AlKSeTe in I212121, +3.6% strain along [010], no Poisson relaxation by PBEsol → static permittivity 11
BaSr4O5 in I4/mmm by r2SCAN → static permittivity 26
MgCaAuAg in F-43m by HSE06 → elastic constant C44 11.53 GPa, Poisson's ratio (Hill average) 0.391, longitudinal speed of sound in a polycrystal 3.163 km/s, transverse speed of sound in a polycrystal 1.337 km/s, elastic Debye temperature 161.5 K
3R-MoS2, P = 2 GPa by r2SCAN+D3(BJ) → lowest optical phonon at the zone centre (negative if imaginary) 294.3 cm⁻¹